- Bi2SbSe4 [C2/m]: r²SCAN+rVV10 calculated electronic band gap 0.0 eV